Calculated properties

With r2SCAN+D3(BJ), we obtain for Sb_Se (site 2 of 5) in Al4Ga4Te3Se5 [P3m1, No. 156] (1 in every 20 substituted) a lattice constant a of 3.898 Å, a lattice constant c of 32.89 Å, a mean distance from the doped site to its 3 nearest neighbours of 2.595 Å and a change in volume per atom of 0.298 %.
With hybrid DFT (HSE06), we obtain for neutral v_Ir in InIrY2 [P4/mmm, No. 123] (32-atom cell, chemical potentials of the pure elements) (remark: doubtful: it includes the strain energy of another functional's geometry) a formation energy of 1.2 eV.
Calculations on Al3NiCu2 [P4/mmm, No. 123] with DFT (PBEsol) yield a density of states within about 0.4 eV of the Fermi level of 0.225 states/eV per atom.
With DFT (PBEsol), we obtain for MgRh2Al [P4/mmm] an elastic Debye temperature of 481.6 K.
Calculations on the (11-20) face of CuSrAs [P-6m2, No. 187] (t_film = 8.3 Å) with DFT (LDA) yield an ionization energy of 3.5 eV.
Calculations on Nb_Zr in Zn3Zr [P63/mmc, No. 194] (1 in every 6 substituted) with DFT (LDA) (remark: doubtful: it includes the strain energy of another functional's geometry) yield a substitution energy of 0.9 eV.
Calculations on the (100) face of MoCa2O5 [C2, No. 5] (t_film = 4.3 Å) with HSEsol yield a calculated band gap of 3.9 eV.
Calculations on the (110) surface of Fr2Ni3Te4 [Fmmm] (8.6 Å film) with DFT (PBEsol) yield a work function of 3.5 eV.
Calculations on Ag3NiCo3Ru [P1, No. 1] with PET-OMat-S (machine-learned potential) yield a formation energy of 0.3 eV per atom.
Calculations on Mg2Ba2SiGe [Pmc21, No. 26] with DFT (PBEsol) yield a volume of 27 Å³ per atom.
With DFT (r2SCAN), we obtain for I_S (5-fold site) in InCuSrS3 [Cmcm, No. 63] (1 in every 18 substituted) a substitution energy of 1.1 eV.
With DFT (PBEsol), we obtain for Cu_Ir (next to 2 In and 10 Ir) in InIr8 [I4/mmm, No. 139] (1 in every 24 substituted) a substitution energy of 0.1 eV.
Calculations on NiPt7 [Fm-3m, No. 225] with r2SCAN+rVV10 yield a density of states within about 0.4 eV of the Fermi level of 1.254 states/eV per atom, a spin polarisation near the Fermi level of -28.87 % and a largest spin moment on one atom of 1.119 μB.
Calculations on TaZr4S10 [C2/m, No. 12] with HSE06+D3(BJ) yield a density of states within about 0.4 eV of the Fermi level of 0.211 states/eV per atom.
With DFT (r2SCAN), we obtain for the (11-20) surface of InGa2N2As [P3m1] (3.6 Å film) a mean distance to the nearest neighbour of 1.970 Å, a distance between the film's outermost nuclei of 3.085 Å and a shortest distance between two atoms of 1.841 Å.
Calculations on Rh5Ta4Mg [P4/mmm, No. 123] with MS-PBEl (remark: doubtful: it includes the strain energy of another functional's geometry) yield a formation energy of -0.5 eV per atom.